bare Co(0001), surface Co atom (bonded to 9 Co, and to B of the adsorbate; level with the adsorbate-free surface's top heavy atom) beside the adsorbed product of the step B2H6 → H* + B2H5* (B2H6 dissociates at its B-H bond), coverage 1.19 per nm² by RPBE ΔSCF on r2SCAN+rVV10 geometries (remark: its lab check passed, but had no case like this; its calibration, in a metal, may not carry over; the product may have lower forms; about the mean of a spin-split line) → core-level Co 2p3/2 binding energy (from the Fermi level, calibrated to one measured line) 778.20 eV